Calculated properties

the study of a defect (r²SCAN, against HSE06's band edges) gives the Ni<sub>Zr</sub> defect in Pb<sub>8</sub>Zr<sub>5</sub>Ti<sub>3</sub>O<sub>24</sub> [Pm] a defect formation enthalpy at mid-gap E<sub>F</sub> under the growth conditions most favourable to the defect of -0.09 eV.
the study of a defect (r²SCAN+rVV10, against HSE06's band edges) gives interstitial Cd in wurtzite InP [P63mc] a defect formation enthalpy at mid-gap E<sub>F</sub> under the growth conditions most favourable to the defect of 2.11 eV and an interstitial formation energy at mid-gap (elemental reference) of 2.11 eV.
the study of a defect (r²SCAN+rVV10, against HSE06's band edges, with one trapped carrier's self-interaction removed) predicts that the P<sub>Te</sub> defect in MgCd<sub>3</sub>Te<sub>4</sub> [P-43m] has a defect formation enthalpy at mid-gap E<sub>F</sub> under the growth conditions most favourable to the defect of 0.64 eV.
the study of a defect (r²SCAN+rVV10, against HSE06's band edges, with one trapped carrier's self-interaction removed) gives the Na<sub>Cd</sub> defect in Cd<sub>4</sub>SeS<sub>3</sub> [Pmn2<sub>1</sub>] a defect formation enthalpy at mid-gap E<sub>F</sub> under the growth conditions most favourable to the defect of 0.67 eV.